rev-vdW-DF2 gives C3 Ge1 Si3 Sn1 (P3m1) an a-axis lattice constant of 3.218 Å, a lattice parameter c of 25.40 Å, a mass density of 4.544 g/cm^3, a mean nearest-neighbor separation of 2.002 Å, a minimum first-shell distance around Sn of 2.052 Å and a longest Sn bond length in the first coordination shell of 2.270 Å. r²SCAN predicts that GaSb (P4/mmm) has an a-axis lattice constant of 2.982 Å, a lattice parameter c of 11.39 Å, a mass density of 6.277 g/cm^3 and a mean nearest-neighbor separation of 2.670 Å. When GaSb (sphalerite, F-43m) is measured, the density is 5.619 g/cm³. GGA-PBEsol gives ordered PbS0.5Se0.5 (R-3m) an a-axis lattice constant of 4.245 Å, a lattice parameter c of 20.79 Å, a mass density of 8.068 g/cm^3 and a mean nearest-neighbor separation of 2.982 Å. GGA-PBE gives Al1 N1 Ti1 (P31m) an a-axis lattice constant of 5.072 Å, a lattice parameter c of 4.752 Å, a mass density of 4.182 g/cm^3 and a mean nearest-neighbor separation of 2.042 Å. r²SCAN predicts that As3 Ga2 In4 P3 (Cm) (ε_[001] = -2%, uniaxial) has an a-axis lattice constant of 13.77 Å, a lattice constant b of 4.160 Å, a lattice parameter c of 11.51 Å, a mass density of 5.086 g/cm^3, a mean nearest-neighbor separation of 2.456 Å and a minimum first-shell distance around P of 2.359 Å. GGA-PBEsol gives Ge1 O10 Zr4 (I4/mmm) (at p = 16 GPa) an a-axis lattice constant of 3.481 Å, a lattice parameter c of 24.67 Å, a mass density of 6.637 g/cm^3, a mean nearest-neighbor separation of 2.125 Å, a minimum first-shell distance around O of 2.091 Å and a longest O bond length in the first coordination shell of 2.510 Å. GGA-PBE gives S8 Sn1 Ti1 Zr2 (C2/m) an a-axis lattice constant of 12.42 Å, a lattice constant b of 7.403 Å, a lattice parameter c of 7.286 Å, a mass density of 3.587 g/cm^3, a mean nearest-neighbor separation of 2.513 Å and an angle β between the conventional lattice vectors a and c of 123.2 degrees. GGA-PBE predicts that Cr6 Si2 Y3 (I-42m) has an a-axis lattice constant of 9.155 Å and a lattice parameter c of 9.191 Å.